Calculated properties

α-quartz silicon(IV) oxide (P3₂21), complex of a Sn dopant on a Si site and an As dopant on a Si site, charge 0, spin 1/2, about C1 symmetry, nucleus: As with 4 O at 1.74 to 1.83 Å, part of the defect and with the most spin
functional: r2SCAN on HSE06 geometries
remark: this charge is never the stable one
quadrupole coupling eQVzz/h of ⁷⁵As: -88.3 MHz
net spin on the atom (in its Voronoi cell): 0.420 electrons

gallium monoarsenide, complex of antisite Ga on the As sublattice and a C dopant on an As site, charge 0, spin 1/2, about Cs symmetry, nucleus: As with 4 Ga at 2.45 to 2.47 Å, 4.02 Å from the atom with the most spin, mean of 2 alike
functional: r2SCAN on HSE06 geometries
remark: probably depends on the cell's size; the sign means little, as η is near 1
quadrupole coupling eQVzz/h of ⁷⁵As: 16.6 MHz

rutile GeO2 (P42/mnm), As on Ge's site next to a vacancy of O, charge 0, spin 1/2, about Cs symmetry, nucleus: As with 5 O at 1.90 to 2.00 Å, part of the defect, 2.79 Å from the atom with the most spin
functional: PBEsol on HSE06 geometries
remark: this charge is never the stable one
quadrupole coupling eQVzz/h of ⁷⁵As: -89.7 MHz
net spin on the atom (in its Voronoi cell): 0.088 electrons

gallium mononitride, complex of a Li dopant on a Ga site and an As dopant on a N site, charge +1, spin 1/2, about C1 symmetry, nucleus: As with 1 N at 2.01 Å, 1 Li at 2.32 Å and 2 Ga at 2.41 to 2.46 Å, part of the defect and with the most spin
functional: DD-PBE0 on HSE06 geometries
remark: a lower, rearranged state exists
quadrupole coupling eQVzz/h of ⁷⁵As: -236 MHz
net spin on the atom (in its Voronoi cell): 0.390 electrons